First-principles data

formula & symmetry & theory & result \\
\hline
BaGeO$_{3}$ & #2 & r2SCAN meta-GGA & elastic modulus c$_{45}$ -2.3 GPa; elastic modulus c$_{46}$ -2.6 GPa; elastic modulus c$_{56}$ -8.1 GPa \\
Y2Ni3PdP4 & P-4m2 & r2SCAN meta-GGA & occupied P 3p band center relative to the Fermi level -4.84 eV \\
Pt$_{3}$Ga$_{2}$Sb & #63 & r2SCAN meta-GGA & ε$_{2}$^inter(3 eV) 10; ε$_{2}$^inter(5 eV) 9.3 \\
BaZrN$_{2}$ & #129 & r2SCAN meta-GGA & mean Ba Bader volume 25.8 Å3; mean Zr Bader volume 11.9 Å3; mean N Bader volume 17.7 Å3 \\
LaYBi & Cmcm & r2SCAN+rVV10 & calculated band gap with SOC 0.00 eV \\
Na2LiCrBr6 & R3 & r2SCAN+U+rVV10 & hole effective mass m$_{h}$* in the (001) plane 3.1 m_0; hole effective mass along the c axis 48 m_0 \\
Y$_{3}$BS$_{2}$ & #70 & r2SCAN meta-GGA & volume 20.9 Å³/atom \\
ScMgZrAg & #99 & r2SCAN meta-GGA & product of resistivity and electron mean free path along the least favourable axis 24.1 ×10⁻¹⁶ Ω m² \\
C$_{6}$H$_{2}$N$_{3}$Cl$_{3}$ & #4 & r2SCAN+rVV10 & formation energy 0.11 eV per atom \\
Y$_{2}$InSi$_{2}$ & #55 & r2SCAN meta-GGA & reflectance trough wavelength 470 nm; reflectance at the dip 51 % \\
ScMgNi$_{10}$ & #47 & r2SCAN meta-GGA & average Sc Bader charge 1.68 e; average Mg Bader charge 1.63 e; average Ni Bader charge -0.33 e \\
CoIrBi$_{6}$ & #12 & r2SCAN+rVV10 & average Co Bader charge -0.17 e; average Ir Bader charge -0.81 e; average Bi Bader charge 0.16 e \\
La$_{3}$Mg$_{2}$Bi$_{6}$ & #12 & r2SCAN+rVV10 & Fermi-level DOS projected onto La 5d orbitals (per eV per La atom) 0.12; Fermi-level DOS projected onto La 4f orbitals (per eV per La atom) 0.037; Fermi-level DOS projected onto Bi 6s orbitals (per eV per Bi atom) 0.014; Fermi-level DOS projected onto Bi 6p orbitals (per eV per Bi atom) 0.13 \\
K$_{3}$LiZn$_{2}$F$_{9}$ & #164 & r2SCAN meta-GGA & real relative permittivity (n² − k²) at 633 nm 0.91; absorptive part ε$_{2}$ of the complex permittivity for 633 nm light 0.21 \\
MoRu$_{2}$ & #12 & r2SCAN meta-GGA & bulk modulus B 306 GPa \\
Sc$_{6}$ZnAl$_{5}$ & #65 & r2SCAN meta-GGA & elastic modulus c$_{44}$ 96.7 GPa; elastic modulus c$_{55}$ 97.4 GPa; elastic modulus c$_{66}$ 13.5 GPa \\
Y6C2S & C2/m & r2SCAN meta-GGA & formation energy -0.77 eV per atom \\
Rb$_{2}$HgTeS & #11 & r2SCAN+SOC & spin splitting ΔE$_{VB}$ 0.00 meV; spin-splitting parameter α of the valence band 0.00 eV Å; magnitude of the conduction-band spin splitting 0.00 meV; conduction band spin splitting parameter α$_{c}$ 0.00 eV Å \\
Mg14ZnNiO16 & Pmmm & r2SCAN meta-GGA & mean-field critical temperature 248 K; Weiss constant θ -231 K; bandwidth of spin-wave excitations 69 meV; maximum magnon velocity 44 km s⁻¹; minimum spin-wave velocity 1.6 km s⁻¹ \\
orthorhombic CsPbCl3 & Pnma & r2SCAN+rVV10 & elastic modulus c$_{44}$ 6.9 GPa; elastic modulus c$_{55}$ 14.9 GPa; elastic modulus c$_{66}$ 7.9 GPa \\
Ba$_{3}$CdTe$_{2}$O$_{9}$ & #164 & r2SCAN meta-GGA & ε$_{2}$^inter(3 eV) 0.79; ε$_{2}$^inter(5 eV) 1.4 \\
TaPdAl2 & P4/mmm & r2SCAN meta-GGA & real relative permittivity (n² − k²) at 633 nm 2.4; absorptive part ε$_{2}$ of the complex permittivity for 633 nm light 21 \\
Y3Zn8Ga3 & Immm & r2SCAN meta-GGA & Fermi-level DOS projected onto Y 4d orbitals (per eV per Y atom) 0.84; Fermi-level DOS projected onto Zn 3d orbitals (per eV per Zn atom) 0.011; Fermi-level DOS projected onto Ga 4s orbitals (per eV per Ga atom) 0.039; Fermi-level DOS projected onto Ga 4p orbitals (per eV per Ga atom) 0.25 \\
Cs3V4O8(TeO3)2Cl & Pnnm & r2SCAN+U & energy offset ΔE to the next same-spin valence band 0.00 eV \\
Li6OsO6 & R-3 & r2SCAN meta-GGA & n-type DOS effective mass 7.4 m_0; effective density of states at the conduction band edge at 300 K 5e+20 cm⁻³; E(next same-spin CB) − E(lowest CB) 0.58 eV; hole effective mass m$_{p}$* 6.7 m_0; hole density-of-states effective mass 8.4 m_0; effective density of states in the valence band at 300 K 6.1e+20 cm⁻³ \\
NbV$_{5}$Mo$_{2}$ & #139 & r2SCAN meta-GGA & absolute value of eQV_zz/h at the molybdenum nucleus 0.400 MHz; highest ν$_{NQR}$(Mo) 0.114 MHz \\
Ta$_{2}$CAs & #194 & r2SCAN meta-GGA & real relative permittivity (n² − k²) at 633 nm 0.04; absorptive part ε$_{2}$ of the complex permittivity for 633 nm light 22 \\
Li$_{7}$N$_{2}$Cl & #166 & r2SCAN+SOC & E$_{g}$ (r2SCAN+SOC) 1.95 eV \\
MgSn2Se4 & C2/m & HSE06 hybrid DFT & calculated E$_{g}$ 0.72 eV \\
Sc8GeP3Se4 & R-3m & r2SCAN meta-GGA & ε$_{2}$^inter(0.5 eV) 2.4; ε$_{2}$^inter(0.75 eV) 1.1; ε$_{2}$^inter(1 eV) 2.7; ε$_{2}$^inter(1.25 eV) 5.0; ε$_{2}$^inter(1.5 eV) 6.8; ε$_{2}$^inter(2 eV) 8.8 \\
AgCrF$_{6}$ & #2 & r2SCAN+U & hole effective mass at 5° from the normal to the ac plane 4.3 m_0; hole effective mass at 7 degrees from the crystallographic a direction 6.4 m_0; hole eff. mass (6° from c) 8.6 m_0 \\
Sr$_{2}$GaNbO$_{6}$ & #87 & r2SCAN meta-GGA & O 2p orbital occupancy per atom 5.0; band center ε_2p − E$_{VBM}$ of occupied O states -2.01 eV \\